Zr₆In₂N (#123), -1% uniaxial strain along [110]
functional: r2SCAN
average strain perpendicular to the loading direction: 0.373 %

WMo₂S₂Te₄ (#156), -1% uniaxial strain along [11-20]
functional: r2SCAN+D3(BJ)
average strain perpendicular to the loading direction: 0.185 %